First-principles data

formula & space group & theory & calculated band gap [eV] \\
\hline
WN & F-43m & revPBE & 0.00 \\
InAlO3 & P63/mmc & HSE06@PBE & 4.20 \\